Computed values

BiF4Tl in R-3m was studied in SevenNet-l3i5 (machine-learned potential), where its bulk modulus equals 45 GPa.
BeCsP in P63/mmc was studied in PET-OMAD-S (machine-learned potential), where its bulk modulus equals 40 GPa.
Within r2SCAN meta-GGA, tetragonal PtS is found to have a bulk modulus of 145 GPa.
Ge4SSe6Te in P3m1 was studied in r2SCAN+rVV10, where its bulk modulus equals 35 GPa.